DFT (r2SCAN) gives iridium-193 Mössbauer spectra of Ca$_{2}$IrGa$_{12}$ (P4/mmm) a δ(Ir) relative to metallic Ir of 0.28 mm/s. DFT (r2SCAN) gives iridium-193 Mössbauer spectra of EuIr$_{4}$In$_{2}$Ge$_{4}$ (I$\bar{4}$2m) a δ(Ir) relative to metallic Ir of -0.36 mm/s.